r2SCAN+rVV10 predicts that In5As3S3 (Pmm2) has a mass density of 4.82 g/cm3, an energy above the convex hull of competing phases of 55 meV atom⁻¹ and an E_coh of 3.36 eV atom⁻¹.